At the optB88-vdW//rev-vdW-DF2 level, the reaction Si2H6* → SiH3SiH2* + H* on Co/Si-terminated CoSi(100) precovered with 2.6 acac per nm² (1.56 nm² cell, acac: acetylacetonate) (remark: the same calculation in rev-vdW-DF2 missed its lab check on clean surfaces' barriers) shows a reverse reaction barrier with respect to separately adsorbed products of 0.52 eV and a transition-state level on the energy profile, with the gas-phase reactant as zero of -0.35 eV. At the RPBE//rev-vdW-DF2 level, the reaction SiH3Cl* → SiH3* + Cl* on Ni-terminated δ-Ni2Si(100) (axes b < a < c) precovered with 13.4 Si per nm² (1.05 nm² cell) (remark: the surface itself rearranges) shows a reverse reaction barrier with respect to separately adsorbed products of 2.11 eV. According to RPBE//rev-vdW-DF2, the bond scission HCOOH(a) → COOH(a) + H(a) on Ru(101̄5) with an ethylbenzene adlayer of 1.8 molecules/nm² (1.69 nm² cell, PhEt: ethylbenzene) (remark: the saddle is mainly another motion than the bond's breaking; the top lies below the separated reactants or products) has a reverse reaction barrier with respect to separately adsorbed products of 0.70 eV. At the rev-vdW-DF2 level, the reaction SiH3Cl* → SiH3* + Cl* on Ni/Si-terminated NiSi(111) precovered with 8.6 CO per nm² (1.16 nm² cell) (remark: this method missed its lab check on clean surfaces' barriers; the surface itself rearranges; the layer rearranges into a higher form than its reference, and a lower one may exist; the barrier may be too high, as the path starts above the reactants' lowest state) shows a reverse reaction barrier with respect to separately adsorbed products of 2.46 eV.